DFT results

[r2SCAN+rVV10] clean Si(001)-2×1, strained by +3.0% in its plane, reaction SiH2Cl2(g) → SiHCl2* + H* (dissociative adsorption) at the two atoms of one dimer (bare Si and bare Si), 2.51 nm² cell: zero-point correction to the activation barrier (from the adsorbed state) = -0.02 eV, zero-point correction to the transition-state energy (relative to the separated reactants) = -0.01 eV, zero-point correction to the adsorption energy before reaction = 0.01 eV, zero-point correction to the reaction energy (from the separated reactants to the product) = 0.02 eV
[r2SCAN+rVV10] SiO2(101) surface (α-cristobalite) bearing 4.9 OH/nm² as single silanols, reaction O-H* + SiMe3Cl + pyridine → O-SiMe3* + pyridine·HCl (first ligand exchange), periodic surface cell, 1.63 nm²: zero-point correction to the activation barrier (from the adsorbed state) = 0.00 eV, zero-point correction to the transition-state energy (relative to the separated reactants) = 0.01 eV, zero-point correction to the co-adsorption energy of both molecules before reaction = 0.01 eV, zero-point correction to the reaction energy (from the separated reactants to the separated products) = -0.09 eV
[r2SCAN+rVV10] Si(110) with H termination away from the reaction site, reaction GeH4(g) → GeH3* + H* (dissociative adsorption) at two bonded surface atoms (bare Ge and bare Ge), periodic surface cell, 1.25 nm²: zero-point correction to the activation barrier (from the adsorbed state) = -0.03 eV, zero-point correction to the transition-state energy (relative to the separated reactants) = -0.01 eV, zero-point correction to the adsorption energy before reaction = 0.03 eV, zero-point correction to the reaction energy (from the separated reactants to the product) = 0.05 eV